InGaZnO₄ (#10), manganese substituting for gallium (Mn_{Ga}), Ga and Zn ordered in rows, charge +2, spin 1, about Cs symmetry, nucleus: In with 6 O at 2.13 to 2.28 Å, 3.61 Å from the atom with the most spin, mean of 2 alike by r²SCAN on HSE06 geometries (remark: the sign means little, as η is near 1) => quadrupole coupling eQVzz/h of ¹¹⁵In 153 MHz
clean (0001) facet of Ru, reaction RuO4 → RuO3* + O* at a full inhibitor layer of butyl(dimethylamino)dimethylsilane (bound by SiMe2(nBu)(NMe2) → SiC8H20N* + ½ H2; 1.9 per nm²), less one molecule per cell,, 1.57 nm² supercell by r²SCAN+rVV10 (remark: not checked against measurements; an unconfirmed saddle) => transition-state energy (relative to the separated reactants) -5.40 eV, shift of the transition-state energy by the inhibitor (inhibited less uninhibited surface, each at its best site) -0.13 eV
dicobalt hexacarbonyl tert-butylacetylene adsorbed on bare monoclinic ZrO2(-111), coverage 0.75 per nm², reacted: 2 of its O on 1 Zr, 1 of its Co on 1 O, rearranged, and in the adsorbate 1 Co-C bond opened and 1 C-C and 1 Co-C bonds formed by rev-vdW-DF2//r²SCAN+rVV10 (remark: not checked against measurements; other products may be lower) => reactive adsorption energy from the gas (negative if exothermic) -1.64 eV
Σ77 (645)[11-2] symmetric tilt grain boundary in CsCl-type IrAl by RPBE (remark: not checked against measurements) => work of separation 2.72 J/m²
formation of cyclo[C(C)CCHCHCH]* and H* from cyclo[C(C)CHCHCHCH]* on the Ir(211) facet by rev-vdW-DF2 => C-H distance in the transition state (breaking bond) 1.42 Å, magnitude of the transition state's imaginary frequency (rigid slab) 719 cm-1, net Bader charge on the adsorbate in the transition state -0.42 e, zero-point correction to the forward barrier -0.12 eV
OH-terminated amorphous SiO₂ (4.1 OH nm⁻²), methoxo(methyl)bis(methylcyclopentadienyl)hafnium adsorbed on a full inhibitor layer of (dimethylamino)trimethylsilane (bound by SiMe3(NMe2) + H* → SiC3H9* + C2H7N; 2.8 per nm²), 1.45 nm² supercell by transition-state theory on optB88-vdW//r²SCAN+rVV10 (remark: not checked against measurements; one patch of a glass that a learned potential made; the slab has a lower form; with estimated vibrations) => log10 of the rate constant of molecular desorption in s⁻¹ (150 °C) 8.5, log10 of the rate constant of molecular desorption in s⁻¹ (250 °C) 10.5, log10 of the rate constant of molecular desorption in s⁻¹ (350 °C) 11.8
clean p(2×2)-reconstructed Si(100) surface with asymmetric (buckled) dimers after uptake of 0.8 HF/nm², reaction HF(g) → HF(surface, split or whole), 1.18 nm² surface cell by r²SCAN+rVV10 (remark: this method missed its lab check on metals) => mean reaction energy (from zero up to this coverage) -3.11 eV
monoclinic HfO₂, nitrogen substituting for oxygen (N_{O}), 3-fold Hf-coordinated O site, mean distance 2.08 Å, total magnetic moment 0 μB for q = +3 and 1 μB for q = +2, metastable configuration for q = +3 by HISS (remark: one charge is never the lowest (negative U); a lower electronic state was found) => mass-weighted displacement ΔQ between the charge states (+3/+2) 3.02 amu^½ Å, largest displacement of an atom between the charge states (+3/+2) 0.26 Å
free pair of neutral krypton and tellurium atoms, lowest-energy electronic solution found by scalar-relativistic r²SCAN => highest occupied orbital energy (2.2 Å apart) -5.01 eV, highest occupied orbital energy (2.4 Å apart) -5.14 eV, highest occupied orbital energy (2.6 Å apart) -5.26 eV, highest occupied orbital energy (2.8 Å apart) -5.21 eV, highest occupied orbital energy (3 Å apart) -5.28 eV, highest occupied orbital energy (3.25 Å apart) -5.36 eV
BH₂Br* dissociation to BH₂* + Br* at the (321) surface of molybdenum by rev-vdW-DF2 (remark: not checked against measurements) => reaction energy (each species adsorbed separately) -1.50 eV
a Si dangling bond (backed by three O) near the interface of SiO2 on Si(110) (model 2), 3.5 Å into the amorphous SiO2 from interface 1, total charge 0, reaction: Si• + H2 → Si-H + H by LC-ωPBE (remark: one path at one site in one model; the same calculation in HSE06 missed its lab check) => energy of the initial state relative to the neutral dangling bond alone and H2 in the gas 0.12 eV, energy of the transition state relative to the neutral dangling bond alone and H2 in the gas 0.82 eV, energy of the final state relative to the neutral dangling bond alone and H2 in the gas 0.46 eV, reaction energy from separated reactants to separated products 0.39 eV
a-In–Ga–Zn–O with cation ratio In:Ga:Zn = 4:2:3, O atom (bonded to 1 In, 2 Ga and 1 Zn; to 2 Ga and 1 Zn without the defect; 3.07 Å from the defect) at an O vacancy (charge +2; the missing O was bonded to 2 In, 1 Ga and 1 Zn; nearest metals Zn at 2.0 Å, In at 2.3 Å, In at 2.4 Å, Ga at 2.5 Å and Ga at 2.7 Å) by LAK on r²SCAN geometries (remark: such values missed their lab check; a learned potential made the glass) => quadrupole coupling C_Q of ¹⁷O 4.51 MHz
wurtzite GaN with 8.33% Ca and 8.33% Si on the cation sublattice, zero external stress, single Ga₄₀Ca₄Si₄N₄₈ SQS cell, concerted ferroelectric switching via layered hexagonal geometry by HSE06 on r²SCAN+rVV10 geometries (remark: not checked against measurements) => switching barrier 435.8 meV per formula unit
(0001)-oriented β-Si₃N₄ with 6.0 NH₂ and 6.0 NH surface species per nm², band of the N-H stretch of weakly hydrogen-bonded NH2 bonded to Hf and Si (the lower in wavenumber of 2 such; one mode per cell) at the reacting site after the step N-HfCl3* + NH3 → N-HfCl2(NH2)* + HCl (earlier: HfCl4 binds at N-H and loses Cl as HCl), cell area 1.5 nm² by r²SCAN+rVV10 (remark: such values missed their lab check in r2SCAN+rVV10; the product may have lower forms) => harmonic wavenumber 3365 cm-1, harmonic wavenumber with D in place of H 2443 cm-1
a-In–Ga–Zn–O with cation ratio In:Ga:Zn = 5:1:6, O atom (bonded to 2 In and 2 Zn; 3.15 Å from the defect) at interstitial H (charge -1; as H on metal; nearest metals Zn at 1.9 Å, In at 2.0 Å, In at 2.2 Å, Zn at 3.2 Å and Ga at 3.3 Å) by HSE06 on r²SCAN geometries (remark: such values missed their lab check; a learned potential made the glass; usually not the lowest form at this charge) => quadrupole coupling C_Q of ¹⁷O -2.26 MHz
clean (110) facet of W, MoO2Cl2 adsorbed on a full inhibitor layer of dichlorodimethylsilane (bound by SiMe2Cl2 → SiC2H6* + 2 Cl*; 2.0 per nm²), 1.48 nm² supercell by r²SCAN+rVV10 (remark: the inhibitors move aside, over an unknown barrier) => shortest distance from the molecule's Mo to the surface's W 2.68 Å, shortest distance from the molecule's O to the surface's W 1.95 Å, height of the precursor's Mo above the undisturbed layer's top heavy atom -1.6 Å, net Bader charge of the adsorbed molecule -1.60 e
B substituting for Al paired with O substituting for N at the 180° domain wall on (101̄0) in wurtzite AlN, zigzag polarity-inversion boundary IDB*, defect charge +1, crystal coordinates (0.333, 0.667, 0) and (0.333, 0.667, -0.5) on the nonpolar parent's axes, one defect per 93 Å² of interface by r²SCAN+rVV10 => shortest bond of O (in its preferred domain) 1.84 Å, Bader charge of O (in its preferred domain) -1.75 e
interstitial B at the metastable form of the coincidence interface of Al-terminated θ-CuAl2(001) with Ta-terminated WC-type TaN(0001), areal solute density 1/1.08 nm⁻², commensurate 3:15 surface cells, θ = 15°, ε(TaN) = 0.1%, -3.7% by GGA-PBEsol (remark: the same calculation in r2SCAN missed its lab check; an idealized interface, with no sites tried inside the TaN; the clean interface may be only metastable; the fracture surfaces are metastable; the conductor would break within itself first) => Rice-Wang change in the work of separation per solute atom (negative if embrittling) (solute on the TaN fracture surface) 0.66 eV
Lu₄PdGa₁₂ (#229), r2SCAN-relaxed structure by LAK + Boltzmann transport with a constant mean free path (remark: not checked against measurements) => transverse orbital magnetoresistance Δρ/ρ (averaged over three axes, with field times mean free path at 100 T nm) 9.1 %, transverse orbital magnetoresistance Δρ/ρ (averaged over three axes, with field times mean free path at 1000 T nm) 250 %, longitudinal orbital magnetoresistance Δρ/ρ (averaged over three axes, with field times mean free path at 100 T nm) 5.2 %, longitudinal orbital magnetoresistance Δρ/ρ (averaged over three axes, with field times mean free path at 1000 T nm) 36 %
CoSi₂(111) (bare, Si-Co-Si termination), Cl atom (in Cl2Si; bonded to Si; one of 2 alike) of reacted SiCl4 (split into Cl2Si (on Co) and 2 × Cl (on Co and Si)), coverage = 0.91/nm2 by PBEsol ΔSCF on r²SCAN+rVV10 geometries (remark: not checked against measurements; other products may be lower) => core-level Cl 2p3/2 binding-energy shift (relative to Cl bonded to Si in gaseous SiCl4, after adding the adsorbate-free surface's work function) -2.25 eV
surface reaction Al(N(CH₃)₂)2F(ads) → Al(N(CH₃)₂)2(ads) + F(ads) on aluminum-terminated γ-TiAl(110) by rev-vdW-DF2 (remark: this method missed its lab check) => activation barrier from the adsorbed reactant 0.64 eV, energy of the transition state relative to the gas-phase reactant -2.27 eV
wurtzite AlN with O on 12.5% of the anion sites and compensating vacancies on 4.17% of the cation sites, stress-free, Al46N42O6 cell by r²SCAN (remark: the same calculation in r2SCAN+rVV10 missed its lab check) => optical permittivity perpendicular to c 3.96, optical permittivity along c 4.13
clean InP (110) facet, reaction Mg(C5H5)2(g) → MgC5H5* + C5H5* (dissociative adsorption; MgC5H5 goes to the In atom and C5H5 to the P atom) at two top atoms that surface each other across a trough (bare In and bare P), 1.47 nm² surface cell by r²SCAN+rVV10 (remark: this method missed its lab check on barriers; a lower path may exist) => activation barrier (from an intermediate) 1.28 eV, transition-state energy (relative to the separated reactants) 0.13 eV, reverse barrier (from an intermediate) 0.30 eV, overall barrier (largest rise from any state to a later one) 1.28 eV
dissociative electron attachment to gas-phase CuF(OH) yielding F⁻ and Cu(OH) by PBE0-D3(BJ)//ωB97X-D3(BJ) (remark: not checked against measurements; the double hybrid and the other functionals disagree) => thermochemical threshold energy at 0 K 0.72 eV